| Compound | System | Method | Remark | Result |
|---|---|---|---|---|
| OH-terminated amorphous SiO2 (4.1 OH nm⁻²) | reaction O-H* + HfI4 → O-HfI3* + HI at a full inhibitor layer of butylphosphonic acid (bound by BuPO3H2 + OH* → PC4H10O3* + H2O; 3.4 per nm²), less one molecule per cell,, 1.45 nm² cell, gas at 10 Pa | transition-state theory on optB88-vdW//r²SCAN+rVV10 | not checked against measurements; an unconfirmed saddle; one patch of a glass that a learned potential made; the separated products may be too high; the slab has a lower form; with estimated vibrations | log₁₀ of the net reaction rate per surface site (s⁻¹) at 150 °C, side reactions ignored -4.4; log₁₀ of the net reaction rate per surface site (s⁻¹) at 250 °C, side reactions ignored -1.0; log₁₀ of the net reaction rate per surface site (s⁻¹) at 350 °C, side reactions ignored 1.2 |
| OH-terminated amorphous HfO2 (6.7 OH nm⁻²) | reaction O-H* + SiMe2(tBu)(NMe2) → O-SiMe2(tBu)* + HNMe2 (SiMe2(tBu)(NMe2) = (tert-butyl)(dimethylamino)dimethylsilane), 1.19 nm² cell, gas at 10 Pa | transition-state theory on optB88-vdW//r²SCAN+rVV10 | r2SCAN+rVV10 missed its lab check on sticking probabilities; one patch of a glass that a learned potential made | log₁₀ of the net reaction rate per surface site (s⁻¹) at 150 °C, side reactions ignored -6.4; log₁₀ of the net reaction rate per surface site (s⁻¹) at 250 °C, side reactions ignored -6.0; log₁₀ of the net reaction rate per surface site (s⁻¹) at 350 °C, side reactions ignored -5.7; log₁₀ of the net reaction rate per surface site (s⁻¹) at 450 °C, side reactions ignored -5.5 |
| clean Ru(0001) | reaction [C2H5S]* + Ru(tmm)(CO)3 → [C2H5S]Ru(tmm)(CO)2* + CO (Ru(tmm)(CO)3 = tricarbonyl(trimethylenemethane)ruthenium) at a full inhibitor layer of ethanethiol (bound by EtSH → C2H5S* + ½ H2; 6.3 per nm²), less one molecule per cell,, 1.57 nm² cell, gas at 10 Pa | transition-state theory on r²SCAN+rVV10 | not checked against measurements; from a constrained structure, not a true saddle; other bonds change too; the final products' energy is unknown; the top may be a constrained point on the way into the layer; with estimated vibrations | log₁₀ of the net reaction rate per surface site (s⁻¹) at 150 °C, side reactions ignored -27.7; log₁₀ of the net reaction rate per surface site (s⁻¹) at 250 °C, side reactions ignored -22.7; log₁₀ of the net reaction rate per surface site (s⁻¹) at 350 °C, side reactions ignored -19.2 |
| amorphous Si3N4, surface groups: 4.3 NH2/nm² + 4.3 NH/nm² | reaction [C5H7O2]* + Mo(C6H6)2 → [C5H7O2]Mo(C6H6)* + C6H6 at a full inhibitor layer of acetylacetone (enol) (bound by Hacac + NH2* → C5H7O2* + NH3; 3.4 per nm²), less one molecule per cell,, 1.16 nm² cell, gas at 10 Pa | transition-state theory on rev-vdW-DF2//r²SCAN+rVV10 | not checked against measurements; a structure isn't fully relaxed; from a constrained structure, not a true saddle; its edge-sharing tetrahedra may be unusually reactive; one patch of a glass that a learned potential made; the slab has a lower form; with estimated vibrations | log₁₀ of the net reaction rate per surface site (s⁻¹) at 150 °C, side reactions ignored -8.8; log₁₀ of the net reaction rate per surface site (s⁻¹) at 250 °C, side reactions ignored -7.1; log₁₀ of the net reaction rate per surface site (s⁻¹) at 350 °C, side reactions ignored -6.0 |
| OH-terminated amorphous Al2O3 (7.2 OH nm⁻²) | reaction triazole → C2H2N3* + H* (by N-H scission; triazole = 1,2,4-triazole), 1.11 nm² cell, gas at 10 Pa | transition-state theory on optB88-vdW//r²SCAN+rVV10 | r2SCAN+rVV10 missed its lab check on sticking probabilities; includes a surface proton's move; one patch of a glass that a learned potential made; other bonds change too; the product can fall back, so it assumes a further step that takes 1 s; the slab has a lower form; with estimated vibrations | log₁₀ of the net reaction rate per surface site (s⁻¹) at 150 °C, side reactions ignored -6.8; log₁₀ of the net reaction rate per surface site (s⁻¹) at 250 °C, side reactions ignored -5.8; log₁₀ of the net reaction rate per surface site (s⁻¹) at 350 °C, side reactions ignored -6.8; log₁₀ of the net reaction rate per surface site (s⁻¹) at 450 °C, side reactions ignored -7.8 |